Within r2SCAN molecular dynamics, the recoil ejection of O from the surface of rearranged form of bare β-Ga2O3(010) (individual trajectory of oxygen recoiling perpendicularly outward from the very top of the slab, initial kinetic energy 8.276 eV, 2 O–Ga bonds to the surface, 0 K, 1.37 nm² cell) is found to have a ΔPE at 5.54 fs of 1.36 eV, a ΔPE at 11.92 fs of 3.54 eV, a ΔPE at 19.72 fs of 4.76 eV, a ΔPE at 28.7 fs of 5.38 eV, a ΔPE at 40.56 fs of 5.88 eV and a ΔPE at 53.91 fs of 6.27 eV.
The beryllium-carbon pair (Be_B–C_N) in c-BN (charge 0, C3v symmetry, atom: the defect's C, with 3 B and 1 Be as neighbours) was studied in r2SCAN meta-GGA, where its Einstein frequency along the stiffest axis (all other atoms fixed) equals 971 cm⁻¹, its Einstein wavenumber along the intermediate principal axis (all other atoms fixed) equals 952 cm⁻¹ and its Einstein wavenumber along the softest principal axis (all other atoms fixed) equals 666 cm⁻¹.
Within LAK on r2SCAN geometries, GaN (space group P6_3mc) doped with 6.1×10²⁰ cm⁻³ of Ge replacing 1.39% of the Ga atoms (neutral dopants on a regular lattice, r2SCAN cell of the dopant-free crystal, SOC off) (remark: not checked against measurements) is found to have a dopant-induced VB edge shift (host-core reference) of -0.030 eV, a valence-band-edge spectral weight after doping of 99 %, a VBM weight on Ge of 0.1 %, a doping-induced conduction band edge shift (aligned at the host cores) of -0.064 eV, a Bloch character retained by the conduction band edge of 99 % and a CBM weight on Ge of 1.3 %.
The band of the antisymmetric Si-N stretch of NH bonded to two Si (mixed with the bend of NH bonded to two Si; one mode per cell) at the reacting site after the step N-H* + MoCl5 → N-MoCl4* + HCl on β-Si3N4(0001) with NH2 and NH coverages of 6.0 and 6.0 nm⁻² (cell area 1.5 nm²) was studied in r2SCAN+rVV10 (remark: the product may have lower forms), where its mean length of the bonds involved in the stretch equals 1.709 angstrom and its Cartesian force constant of the bonded pair projected onto the bond axis equals 20.6 eV/Å².
rupture of the Si–O linkage of Si(OH)3-OSiH3 (a molecular model of SiO2) in water on attack by HO2⁻ (whose O–O linkage stays intact) (associative pathway, 3 additional explicit waters, etchant concentration 1 mol/L) was studied in ωB97M-V/C-PCM//B3LYP-D4 (remark: this method missed its lab check), where its G(reactant complex) − G(separated reactants) at 25 °C equals -22.3 kJ mol⁻¹, its ΔG‡(TS1) vs. separated reactants (Si–O formation, 25 °C) equals 13.2 kJ mol⁻¹, its G(adduct intermediate) − G(separated reactants) at 25 °C equals -4.7 kJ mol⁻¹, its ΔG‡(TS2) with respect to the separated reactants for Si–O bond scission at 25 °C equals 37.8 kJ mol⁻¹ and its G_rel of the product complex (25 °C, reference: infinitely separated reactants) equals -3.5 kJ mol⁻¹.
the elementary step CH3CH(ad) → CH3(ad) + CH(ad) on TiSi(210) terminated by Si atoms (axis order b < c < a) was studied in harmonic transition-state theory on rev-vdW-DF2 (remark: this method missed its lab check on barriers), where its log₁₀ of the forward rate constant kf (s⁻¹) at 200 °C equals -3.5, its log₁₀ of the forward rate constant kf (s⁻¹) at 300 °C equals -0.4, its log₁₀ of the forward rate constant kf (s⁻¹) at 400 °C equals 1.8 and its lg(k_rev/s⁻¹) at 300 °C, site-normalised, unit coverages equals 3.5.
B2H6/anatase-TiO2(101), clean surface (non-dissociative adsorption, θ = 0.86 nm⁻²) was studied in r2SCAN+rVV10, where its net Bader charge of the adsorbate equals 0.03 e and its adsorption-induced change in vacuum level, ΔE_vac equals -0.29 eV.
Within ωB97X-D3(BJ), the reactant complex of the gas-phase abstraction Ru(CH2CHCHCH2)(PhEt) + Cl → Ru(cyclo[C(CH2CH2)CHCHCHCHCH])(CH2CHCHCH2) + HCl (doublet; PhEt: ethylbenzene) is found to have a S − ΣS(free reactants) at 298 K, 1 bar of -95.6 J/(mol K), a ruthenium–chlorine interatomic distance for the additional bond joining the reactants of 2.32 angstrom, a Ru-Cl Mayer bond order (extra bond between the reactants) of 0.78, a sum of Hirshfeld charges on the atoms of the first reactant of 0.37 e and a summed atomic spin populations Σρ_spin of the reactant 1 fragment of 0.94.
An O atom (bonded to 1 Ga and 3 Zn; to 1 Ga and 2 Zn without the defect; 2.95 Å from the defect) at interstitial H (charge -1; as H on metal; nearest metals Zn at 1.5 Å, Ga at 2.1 Å, In at 3.3 Å, Zn at 3.4 Å and Ga at 3.5 Å) in amorphous indium gallium zinc oxide with an atomic ratio of In:Ga:Zn = 1:2:1 was studied in LAK on r2SCAN geometries (remark: such values missed their lab check; a learned potential made the glass; usually not the lowest form at this charge; includes a lasting rearrangement of the glass), where its C_Q(¹⁷O) equals 3.97 MHz.
Si–O bond rupture in SiH3-OH on reaction with HF in aqueous medium (associative pathway, 3 additional explicit waters, etchant concentration 1 mol/L) was studied in r2SCAN-D4/SMD//B3LYP-D4 (remark: this method missed its lab check; no saddle was found, so a constrained structure stands in for it), where its G_rel of the 3rd TS (Si-O bond-breaking step, T = 25 °C, zero at isolated reactants) equals 14.3 kJ mol⁻¹.
Within r2SCAN meta-GGA, the chlorine interstitial (Cl_i) in HfSiO4 (space group I4_1/amd) (remark: this charge state isn't settled) is found to have a Q_Bader(Cl), q = +4 of 1.42 e, a Q_Bader(Cl), q = +1 of 0.04 e, a Q_Bader(Cl), q = 0 of -0.43 e and a Q_Bader(Cl), q = -1 of -0.74 e.
Within rev-vdW-DF2, cyclo[CH(O)CHCH2CHCHCH]* → cyclo[CH(O)CHCHCHCHCH]* + H* on Ir(111) (remark: this method missed its lab check) is found to have an ETS − EIS, with the adsorbed reactant as initial state of 0.67 eV.
initially bare α-Al2O3(0001) with 0.7 × 10¹⁴ O atoms/cm² each replaced by 2 Cl (1.37 nm² surface cell) was studied in r2SCAN+rVV10 (remark: from a provisional projection), where its average Cl–Al ICOHP of added Cl bonded to 1 Al equals -7.69 eV and its ICOBI-derived mean bond order of Cl–Al bonds formed by added Cl having 1 Al in the first coordination shell equals 0.92.
Within r2SCAN on HSE06 geometries, iron at the silicon position (Fe_Si) in sinoite (Si2N2O) (charge +1, spin 3/2, about C1 symmetry, nucleus: Si with 1 O at 1.61 Å and 3 N at 1.71 to 1.76 Å, 2.99 Å from the atom with the most spin) (remark: the ground state is unsure) is found to have a net unpaired spin inside the atomic Voronoi polyhedron of 0.011 electrons.
Within r2SCAN on r2SCAN+rVV10 geometries, a surface Al atom (bonded to 3 N, and to P of the adsorbate; level with the adsorbate-free surface's top heavy atom) beside intact adsorbed PH3 on bare, unpassivated (10-10) AlN (adsorbate coverage of 1.08 per nm²) is found to have a ground-state QTAIM charge of Al of 2.36 e and a Bader charge of Al with the core hole (hole charge included) of 2.52 e.
gaseous AlCp⁺ (doublet, cation of: (cyclopentadienyl)aluminium) was studied in ωB97X-D3(BJ), where its zero-point energy equals 2.326 eV.
tetragonal P42/nmc HfO2 with La substituting 6.25% of the cation sites and charge-compensating vacancies on 1.56% of the O sites (lattice-matched to the polar phase's (001) plane under -1% biaxial strain, own minimum-energy orientation, cation disorder from a single Hf30La2O63 SQS) was studied in r2SCAN+rVV10 (remark: the tetragonal cell is distorted, and is tetragonal only on average), where its ⟨Z*⟩ of La equals 4.23 e, its ⟨Z*⟩ of Hf equals 5.21 e and its ⟨Z*⟩ of O equals -2.61 e.
Within r2SCAN + Boltzmann transport with a constant relaxation time, BaZn2Si2 (space group I4/mmm) (r2SCAN lattice parameters and atomic positions) (remark: this method missed its lab check on Hall coefficients for a constant mean free path; a component's sign depends on the scattering that is assumed) is found to have an ordinary Hall coefficient R0 at 295 K in a weak field parallel to a (negative for electron-like carriers) of 5.80 ×10⁻¹⁰ m³/C, an ordinary weak-field Hall coefficient at 295 K with the field along the c axis (negative for electron-like carriers) of -1.62 ×10⁻¹⁰ m³/C and an orientation-averaged normal Hall coefficient at 295 K (low field, negative for n-type conduction) of 3.33 ×10⁻¹⁰ m³/C.
The nitrogen interstitial (N_i) in zinc-blende GeSi (ordered structure, -1 charge state, electron-phonon scattering neglected) was studied in r2SCAN + T-matrix and Boltzmann transport (remark: this method missed its lab check on dopants that give free carriers; the real, disordered material conducts heat much less well), where its 300 K lattice thermal conductivity at a defect density of 1E17 cm-3 equals 127 W/m-K, its κph (T = 300 K, n_def = 1 × 10¹⁸ cm⁻³) equals 124 W/m-K, its lattice thermal conductivity κl (300 K, 1e19 defects/cm³) equals 102 W/m-K, its lattice thermal conductivity κL (300 K, 1e20 defects/cm³) equals 51.7 W/m-K and its phonon thermal conductivity at 300 K and a defect density of 1 × 10²¹ cm⁻³ equals 18.9 W/m-K.
Within RPBE, an isolated Rh adatom on W(110) (remark: the same calculation in r2SCAN+rVV10 missed its lab check on metal adatoms) is found to have an energy change on adsorbing an isolated atom on the surface (negative if bound) of -5.835 eV.
Within ωB97X-D3(BJ), gaseous TaF5(SMe2) (name: (dimethyl sulfide)pentafluorotantalum) is found to have a Hirshfeld charge of the tantalum atom of 0.84 e, a lowest Hirshfeld (stockholder) charge at any one fluorine centre of -0.24 e, a highest q_Hirshfeld among the F atoms of -0.20 e and a Hirshfeld charge on the dimethyl sulfide ligand of 0.31 e.
atomic N adlayer on Ni(111) (surface cell area 0.85 nm²) was studied in rev-vdW-DF2, where its eΦ at an adsorbate coverage of 1.2 per nm² equals 5.48 eV, its mean Bader charge per adsorbate at 1.2 per nm² equals -0.77 e, its eΦ at an adsorbate coverage of 4.7 per nm² equals 5.92 eV, its mean Bader charge per adsorbate at 4.7 per nm² equals -0.75 e, its eΦ at an adsorbate coverage of 7.1 per nm² equals 6.19 eV and its mean Bader charge per adsorbate at 7.1 per nm² equals -0.73 e.
carbon-doped HfO2, antipolar orthorhombic phase (Pbca), dopant concentration 12.5% of cation sites (fully relaxed, single Hf28C4O64 SQS) was studied in r2SCAN+rVV10 (remark: not checked against measurements), where its calculated energy band gap (counting any defect levels) equals 3.95 eV.
A Zr atom (bonded to 4 O) of gaseous tetrakis(tert-butoxo)zirconium (Zr(OtBu)4) (single molecule in vacuum) was studied in r2SCAN+rVV10, where its minimum bond distance r_min(Zr–O) equals 1.93 angstrom and its maximum Zr–O bond length equals 1.94 angstrom.
Within r2SCAN+rVV10, hexagonal wurtzite Al0.75Sc0.25N with 8.33% anion-site As doping (fully relaxed, single Al36Sc12N44As4 SQS) is found to have an ECN of Al of 3.7, an average bond length of Al of 1.909 angstrom, an ECN of Sc of 3.8, an average bond length of Sc of 2.119 angstrom, an ECN of N of 3.8 and an average bond length of N of 1.936 angstrom.
Within RPBE at r2SCAN's lattice, the nitrogen-oxygen pair (N_i–O_i) in 4H-SiC (4H polytype, charge -1, Cs symmetry, local vibrational mode: the 2nd highest of 5) is found to have a mode frequency (harmonic) of 1048 cm⁻¹.
An O atom (bonded to 1 In, 1 Ga and 1 Zn at 1.83 to 2.14 Å) in underdense amorphous InGaZnO4 of density 5.53 g/cm³ (defect-free, melt-quenched sample 1) was studied in r2SCAN with semicore states (remark: such values missed their lab check; a learned potential made the glass), where its C_Q(¹⁷O) equals -3.87 MHz.
the OH(a) → H(a) + O(a) step on a hexagonal MoSi2(10-11) slab terminated by Si was studied in r2SCAN+rVV10//rev-vdW-DF2 (remark: not checked against measurements), where its reaction energy at infinite separation of the adsorbed species equals -0.31 eV.
Within HSE06 on r2SCAN geometries, an O atom (bonded to 1 In, 1 Ga and 2 Zn at 1.85 to 2.19 Å) in amorphous indium gallium zinc oxide with an atomic ratio of In:Ga:Zn = 2:1:2 (defect-free, melt-quenched sample 4) (remark: such values missed their lab check; a learned potential made the glass) is found to have a C_Q(¹⁷O) of 2.79 MHz.
Within CCSD(T)//ωB97X-D3(BJ), the appearance of H⁺ from gaseous NHBr2 under electron impact (co-products: NBr2 + 2 e⁻) (remark: not checked against measurements) is found to have a thermochemical reaction threshold ΔE(0 K) of 17.10 eV.
the formation of the weakly bound complex CF3CO2⁺ plus free CF3CO and 2 outgoing electrons by electron impact on gas-phase (CF3CO)2O (parent molecule: trifluoroacetic anhydride) was studied in ωB97M-V//ωB97X-D3(BJ), where its thermochemical reaction threshold ΔE(0 K) equals 11.35 eV.
the gas-phase reaction TeEt2 → TeHEt + C2H4 was studied in transition-state theory on ωB97M-V//PBE0-D3(BJ) (remark: not checked against measurements; spin-contaminated), where its log10 of the high-pressure-limit rate constant in s⁻¹ at 200 °C equals -14.6, its log10 of the high-pressure-limit rate constant in s⁻¹ at 300 °C equals -9.6 and its log10 of the high-pressure-limit rate constant in s⁻¹ at 400 °C equals -6.1.